Simulation summary

Compound; Case; Method; Remark; ¹⁷O NMR quadrupolar coupling parameter C_Q [MHz]; EFG asymmetry parameter η
a-InGaZnO₄; "O atom (bonded to 3 In and 1 Zn; 2.52 Å from the defect) at interstitial H (charge -1; as H on metal; nearest metals In at 1.8 Å, In at 2.0 Å, Ga at 2.7 Å, Zn at 2.7 Å and Zn at 3.0 Å)"; r2SCAN; "such values missed their lab check; a learned potential made the glass; usually not the lowest form at this charge; includes a lasting rearrangement of the glass"; -2.51; 0.87